Calculated properties

formula; symmetry; functional; formation energy [eV/atom]; experiment
Cd2 In1 Li1 Te4; I-42m, #121; r²SCAN+rVV10; -0.6; -
Lu1 Ni1 Sn4; Cmcm, #63; r2SCAN meta-GGA; -0.3; -
CsSnIBr2; Pmc21; r2SCAN meta-GGA; -1.3; -
In4 Pb1 Sr1 Te2; Cmcm, #63; r²SCAN+rVV10; -0.6; -
B2 Mn1 Ti2; P4/mbm, #127; r2SCAN meta-GGA; -0.7; -
TlSCN (thallous thiocyanate); Pbcm, #57; r2SCAN meta-GGA; 0.0; formation enthalpy = 6.8 kcal/mol (single crystal, 298 K)
Ag3PS4 (silver orthothiophosphate); Pmn2_1, #31; r2SCAN meta-GGA; -0.3; -
Ca3 N4 Na1 Pd4; P4/mmm, #123; r²SCAN+rVV10; -0.4; -
ordered Cd0.5Zn0.5; Pnma, #62; r2SCAN meta-GGA; 0.1; -
Os1 P1 Ti1; P-62m, #189; r2SCAN meta-GGA; -0.9; -
CsCl-type thallium monoiodide; -; r²SCAN+rVV10; -0.7; TlI (Cmcm): formation enthalpy = -29.7 kcal/mol (298 K)
Li1 Pt2 Tb1; Fm-3m, #225; DFT (PBEsol); -0.8; -
ScZr2Sn; P4/mmm; DFT (PBE); -0.4; -
F2 Mo1 O3 Sn1; P1, #1; r2SCAN meta-GGA; -2.2; -
Cl2 Cs1 Cu1; Cmcm, #63; r²SCAN+rVV10; -1.5; -
Cs2 F5 O1 V1; I4mm, #107; r2SCAN meta-GGA; -3.1; -
Al2 Ge1 Tc2; P-3m1, #164; r2SCAN meta-GGA; -0.1; -
Ca5 P8; C2/m, #12; r²SCAN+rVV10; -1.1; -
perovskite strontium tin oxide; Pnma, #62; r2SCAN meta-GGA; -2.5; -
ordered Na0.5Li0.5I; I-42d, #122; r2SCAN meta-GGA; -1.4; -
Cu1 Na2 P1; Cmcm, #63; r²SCAN+rVV10; -0.4; -
TiH3; Fm-3m; r2SCAN meta-GGA; -0.2; -
Al1 Br1 Se1; P2_1/c, #14; r²SCAN+rVV10; -1.1; -
Os1 P1 Sb1; P2_1/c, #14; r2SCAN meta-GGA; -0.3; -